First-principles data

[PBEsol+D3(BJ)] La4Ag5Au (space group Amm2): density of electronic states g(E) within roughly 0.2 eV on either side of the Fermi level = 0.884 states/eV per atom
[r²SCAN] AuPbSb (space group F-43m, #216): density of electronic states g(E) within roughly 0.2 eV on either side of the Fermi level = 0.255 states/eV per atom, mean magnitude of the group velocity on the Fermi surface = 6.951 10⁵ m/s